Crystal  Symmetry  System  Method  Remark  Result
α-cristobalite SiO₂(101) with 4.9 single silanols per nm², after adding 2.5 HCl per nm²  -  one impact of a neutral 50 eV Ar atom, incident along the normal, on a line that passes 1.64 Å from O 0.3 Å below the top and 1.97 Å from H at the top, slab at 0 K, depths below the host's highest atom, negative above it  r2SCAN molecular dynamics  one trajectory, not a mean  projectile nearest-neighbour distance after 26.1 fs 1.89 Å; projectile nearest-neighbour distance after 30.5 fs 2.12 Å; projectile nearest-neighbour distance after 40.1 fs 1.55 Å; projectile nearest-neighbour distance after 49.9 fs 2.12 Å; projectile nearest-neighbour distance after 106.9 fs 2.04 Å; projectile nearest-neighbour distance after 285.9 fs 2.58 Å
bare wurtzite ZnO(101̄0) surface  -  surface Zn atom (bonded to 3 O, and to Cl of the adsorbate; level with the adsorbate-free surface's top heavy atom) beside reacted BCl3 (split into BCl2 (on O and Zn) and Cl (on Zn)), coverage 0.75 per nm²  r2SCAN+rVV10  other products may be lower  length of the shortest zinc–oxygen bond 1.90 Å; longest Zn–O bond length 1.99 Å; Zn–Cl bond length to the adsorbate 2.40 Å
oxygen vacancy with added nitrogen near the interface between GeO₂ and (001) germanium  -  0.4 Å into the amorphous GeO2 from interface 1  HSE06 hybrid DFT  one site in one model; this method missed its lab check  thermodynamic transition level ε(+1/-1) relative to the Ge valence band maximum 0.05 eV
am-Al₂O₃ with 7.2 F per nm² of surface  -  ligand transfer F* + HI → I* + HF, which hands I to a top Al atom (originally bonded to 2 O and 2 F), 1.11 nm² cell  HSE06-D3(BJ)//r2SCAN+rVV10  not checked against measurements; one patch of a glass that a learned potential made; the surface is metastable, as it has a lower form  adsorption energy before reaction (negative if bound) -0.66 eV; energy change of reaction, separated reactants to products after desorption 0.14 eV; ΔE from separated reactants to adsorbed products, prior to desorption -0.01 eV; ΔE_des of the gaseous product 0.15 eV
monoclinic HfO2  P21/c  F on O's site next to Zr on Hf's site, charge 0, spin 1/2, on the O site with 3 Hf at a mean 2.08 Å, about C1 symmetry, nucleus: Hf with 7 O at 2.05 to 2.25 Å, 3.36 Å from the atom with the most spin  PBEsol on HSE06 geometries  -  integrated spin magnetization in the atom's Voronoi volume 0.033 electrons
gas-phase protolysis Ru(CH3)Cp(CO)2 + CH3OH → Ru(CH3O)(CH3)(CO)2 + CpH  -  -  PBE0-D3(BJ)//ωB97X-D3(BJ)  the same calculation in ωB97M-V missed its lab check on activation energies; the saddle lies below the separated products  enthalpy barrier at 298 K with respect to the free reactants on the singlet potential energy surface 118.0 kJ/mol
second transition structure in the reaction where the H₂F₃⁻ anion cleaves the Si–N bond of Si(NHSiH₃)₂(NH₂)–NH₂ (a molecular model of silicon nitride) in water  -  3 further explicit waters, etchant at 1 mol/L, associative path; at this point: Si-N breaks  ωB97M-V/SMD//B3LYP-D4  -  IAO charge on the central Si atom 1.85 e; intrinsic atomic orbital (IAO) charge of the departing nitrogen -0.88 e
4H-SiC(0001), with one H on each top Si atom  -  etch step (*C)2SiH2 + H(g) → (*C)SiH3 + *C• (H• breaking the Si-C back bond, from the Si side; once the site has reacted with 1 H2), 0.98 nm² cell  r2SCAN+rVV10  on the hexagonally stacked one of this polytype's two terraces  new Si-H bond length in the product 1.47 Å
Hf solute at the (112̄1)[11̄00] symmetrical tilt grain boundary in hcp Ru  -  substituting for Ru 1.9 Å from the boundary plane, one solute atom per 0.84 nm²  r2SCAN meta-GGA  this method missed its lab check  impurity segregation energy with respect to the substitutional position in bulk Ru (negative = attractive) -0.31 eV
InSb (F-43m) with C on 3.12% of the Sb sites (4.5×10²⁰ cm⁻³)  -  periodic array of neutral dopants, at the undoped r2SCAN+rVV10 lattice, no spin-orbit coupling  LAK on r2SCAN geometries  not checked against measurements  Fermi-surface band velocity as a fraction of the undoped band's, corrected for folding by the dopant superlattice 0.96; spectral weight retained by the unfolded band at EF 93 %; fraction of the band's weight on carbon at the Fermi surface 0.8 %; projected weight of the undoped band on the atom to be replaced, at the Fermi surface 2.4 %
amorphous Al₂O₃ layer between (110)-oriented molybdenum electrodes with an additional 6.2 oxygen atoms per square nanometre  -  Mo atom (bonded to 1 H at 1.85 Å and 10 Mo at 2.62 to 3.16 Å; bonded to the added H; 2.0 Å into the electrode from the electrode's outer plane) at interstitial H (3.3 Å into the electrode from the electrode's outer plane) in a stack  LAK ΔSCF on r2SCAN geometries  atoms' shifts narrowly missed their lab check; one small model of the interface; the stack has a lower, rebuilt form  Mo 3d5/2 XPS peak position in binding energy (EF = 0, calibrated to one measured peak) 228.14 eV; Mo 3d XPS chemical shift from the mean line of the electrode interior in the defect-free stack 0.02 eV
CCH₂CH₂CCCHCHC* dissociation into CCH₂CH₂C* and CCHCHC* on N-precovered Ir(111) (3.9 N/nm²)  -  1.03 nm² cell  harmonic transition-state theory on rev-vdW-DF2  this method missed its lab check on clean surfaces' barriers  log10 kf(200 °C) in s⁻¹ -3.6; log10 kf(300 °C) in s⁻¹ -0.7; log10 kf(400 °C) in s⁻¹ 1.4; common logarithm of the rate constant of the back reaction in s⁻¹ per site, at 300 °C and unit coverages -0.3
initially bare tetragonal SrTiO3(001), TiO2-ended, after replacing 7.4 O per nm² by 2 Cl each  -  reaction O(surface) + Cl2(g) → 2 Cl(surface) + 1/2 O2(g), 1.21 nm² cell  rev-vdW-DF2//r2SCAN+rVV10  not checked against measurements; a rebuilt layer, which a real surface needn't reach  mean energy change of the reaction on going from zero to this coverage -0.39 eV
amorphous In-Ga oxide (In:Ga = 1:5)  -  O atom (bonded to 4 In at 2.08 to 2.55 Å), defect-free, quenched sample 3  r2SCAN with semicore states  such values missed their lab check; a learned potential made the glass; the sign means little, as η is near 1  C_Q(¹⁷O) -3.95 MHz
F-decorated V_O near the interface between amorphous Al₂O₃ and the (2̄01) face of β-Ga₂O₃  -  1.0 Å into the amorphous Al2O3 from interface 2  r2SCAN meta-GGA  one site in one model; a lower structure may be missing; not checked against measurements  binding energy (positive if bound) relative to a free F atom (Fermi level at the VBM of β-Ga2O3) 3.56 eV; binding energy (positive if bound) relative to a free F atom (Fermi level at mid-gap of β-Ga2O3) 5.07 eV; binding energy (positive if bound) relative to a free F atom (Fermi level at the CBM of β-Ga2O3) 6.58 eV
p(2×2) asymmetric-dimer phase of clean Si₀.₅Ge₀.₅(100)  -  O atom (in OH; bonded to H, and to Si of the surface) of reacted H2O2 (split into OH (on Ge and Si) and OH (on Si)), coverage 0.82 per nm²  PBEsol ΔSCF on r2SCAN+rVV10 geometries  one random arrangement of the alloy; other products may be lower  O 1s core ionization energy (relative to the vacuum level of the surface with no adsorbate, calibrated using one experimental peak) 537.06 eV
Ca-doped polar orthorhombic ZrO₂ (Pca2₁) with Ca on 6.25% of cation sites and charge-compensating vacancies on 3.12% of O sites  -  (001) film at +2% biaxial strain, one quasi-random Zr30Ca2O62 cell, uniform polarization reversal with oxygen crossing the cation planes, through Pbcm  r2SCAN+rVV10  the polar phase is strongly distorted  mean anion–cation relative displacement 0.845 Å; Z* of an anion averaged over its travel -2.01 e
Ga₇AlAs₈ (gallium aluminum arsenide)  F4̄3m, #216  Pd interstitial defect, an ordered alloy, in the growth that favours it most, with chemical potentials relative to the elements of -0.75 eV for Pd  r2SCAN with HSE06 band edges  a lower state may be missing; not checked against measurements  formation energy (charge +2, Fermi level at VBM) 2.06 eV; formation energy (charge 0, Fermi level at VBM) 1.95 eV; formation energy (EF = Eg/2) 1.95 eV
(011̄2) GaF₃ with one additional GaF₃ unit  -  reaction Ga* + 3 F* + 3 HCOOH(g) → Ga(HCOO)3(g) + 3 HF(g) at the added Ga atom (originally bonded to 6 F), 2.01 nm² cell  r2SCAN+rVV10  this method missed its lab check on which materials etch  overall reaction energy per atom removed 2.27 eV
adsorbate-free rutile-type SnO₂(110)  -  ordered monolayer of the phosphonic acid C11H26NO3P (R-PO(OH)2 → RPO3H* + H*, R = 11-aminoundecyl, H* on a surface anion), 2.33 molecules per nm², 1 per cell  BEEF-vdW on rev-vdW-DF2 geometries  this kind of calculation missed its lab check; sensitive to the slab's thickness; such changes were mostly too negative; protons moved, so the layer isn't quite the equation's product; may be far off, as the layer closes the slab's gap  coating-induced work function change Δφ from the vacuum level shift under flat-band conditions -1.25 eV
lone Ga ad-atom on Au(111)  -  -  RPBE  the same calculation in r2SCAN+rVV10 missed its lab check on barriers  Ed (hopping, easiest direction) 0.053 eV; Ea (exchange mechanism, adatom with surface atom) 0.231 eV
amorphous Ga-Zn oxide (Ga:Zn = 1:1)  -  O atom (bonded to 3 Zn; 3.15 Å from the defect) at an O vacancy (charge 0; the missing O was bonded to 1 Ga and 2 Zn; nearest metals Ga at 1.5 Å, Zn at 1.6 Å, Zn at 1.8 Å, Zn at 2.9 Å and Zn at 3.8 Å)  r2SCAN meta-GGA  such values missed their lab check; a learned potential made the glass  C_Q(¹⁷O) 5.43 MHz; EFG asymmetry parameter η 0.33
Y at the bcc-Mo Σ17 (530)[001] symmetric tilt grain boundary  -  one solute atom per 0.87 nm²  r2SCAN meta-GGA  only its sign was checked against measurements  change in Griffith work of interfacial separation per solute atom (Rice-Wang, negative if embrittling), solute kept at the site where cleavage finds it -1.21 eV; ΔW_sep per unit area, no solute redistribution after cleavage -0.22 J/m2
initially bare GaN(101̄0), after replacing 3.0 N per nm² by 3 F each  -  removal of one surface atom as GaF3(g), 0.99 nm² cell  rev-vdW-DF2//r2SCAN+rVV10  not checked against measurements; an upper bound  energy cost of removal at the easiest site found, with any ligands abstracted from the surface 3.39 eV
hexagonal lanthana  P3̄m1, #164  C substituting for La, net spin 3 μB at charge +4 and 2 μB at charge +3, in a metastable form at charge +3  HSE06 hybrid DFT  it has rearranged away from the named sites; the same atoms are lower as another defect; the spin is unsure; such values missed their lab check  ħω_eff, charge state q = +4, along the +4/+3 configuration coordinate 21 meV; Franck–Condon relaxation energy in charge state +3 after a vertical transition from charge state +4 1.16 eV; Huang-Rhys parameter for charge state +3, from the relaxed geometry of charge state +4 41; ħω_eff, charge state q = +3, along the +4/+3 configuration coordinate 24 meV; 0 K emission peak width (FWHM) for capture of a CBM electron by the +4 charge state 0.45 eV
amorphous indium zinc oxide with an atomic In:Zn ratio of 2:1  -  Zn atom (bonded to 4 O; 3.57 Å from the defect) at an O vacancy holding one H (charge +1; as H on metal; the missing O was bonded to 4 In and 1 Zn; nearest metals Zn at 2.1 Å, In at 2.3 Å, In at 2.3 Å, In at 2.5 Å and In at 2.7 Å)  r2SCAN meta-GGA  such values missed their lab check; a learned potential made the glass  ⁶⁷Zn quadrupole coupling C_Q (eQV_zz/h) -25.7 MHz; EFG asymmetry parameter η 0.69
oxygen interstitial close to the amorphous ZrO₂/amorphous SiO₂ interface  -  0.8 Å into the amorphous ZrO2 from interface 1, bonded to 2 O at charge +2, bonded to 3 Zr at charge -2  HSE06 hybrid DFT  one site in one model; a metastable level; the defect moves or rebonds away from this site; not converged with the cell's size; its depth differs with its charge; this method missed its lab check  Fermi level above the amorphous SiO₂ VBM at which charge states -1 and -2 have equal formation energy 1.87 eV; thermodynamic transition level (-1/-2), energy below the conduction band minimum of amorphous SiO₂ 5.60 eV
gaseous NbS  -  name: niobium monosulfide  binary-encounter-Bethe (BEB) theory on G0W0 levels//ωB97X-D3(BJ)  not checked against measurements  50 eV total electron ionisation (EI) cross-section 11.6 Å²; 70 eV total electron ionisation (EI) cross-section 11.4 Å²; 100 eV total electron ionisation (EI) cross-section 10.4 Å²; 200 eV total electron ionisation (EI) cross-section 7.73 Å²; 500 eV total electron ionisation (EI) cross-section 4.32 Å²; 1000 eV total electron ionisation (EI) cross-section 2.57 Å²
amorphous In-Ga oxide (In:Ga = 3:1)  -  H atom (neighbours In at 1.89 Å (which has 5 O), In at 1.97 Å (4 O); nearest O at 2.87 and 2.93 Å) at an O vacancy holding one H (charge +1; as H on metal; the missing O was bonded to 3 In and 1 Ga; nearest metals In at 2.1 Å, In at 2.1 Å, Ga at 2.4 Å, In at 2.6 Å and In at 3.6 Å)  LAK on r2SCAN geometries  such values missed their lab check, which had only other elements; a learned potential made the glass  C_Q(²H) 0.059 MHz; EFG asymmetry parameter η 0.23
3C-gallium phosphide  -  Hf substituting for Ga, charge 0, spin 1/2, about D2 symmetry, nucleus: Ga with 4 P at 2.35 to 2.37 Å, 3.92 Å from the atom with the most spin, mean of 4 alike  PBEsol on HSE06 geometries  -  integrated spin magnetization in the atom's Voronoi volume 0.022 electrons
adsorbed cobalt cluster of 2 atoms on clean monoclinic ZrO₂(1̄11)  -  lowest form found, unreacted with the surface  HSE06+D3(BJ)//r2SCAN+rVV10  the same calculation in r2SCAN+rVV10 missed its lab check  Eb/n relative to isolated gas-phase atoms (positive = bound) 2.14 eV
zinc-blende gallium arsenide  F4̄3m, #216  Co interstitial defect, charge +1, spin 1, about Td symmetry, nucleus: As with 4 Ga at 2.47 to 2.49 Å and 1 Co at 2.83 Å, 2.83 Å from the atom with the most spin, mean of 6 alike  DD-PBE0 on HSE06 geometries  the isotropic part lacks core polarization  isotropic part of the ⁷⁵As hyperfine interaction 39.0 MHz; axial hyperfine interaction parameter b for ⁷⁵As (where A∥ = a + 2b) 3.37 MHz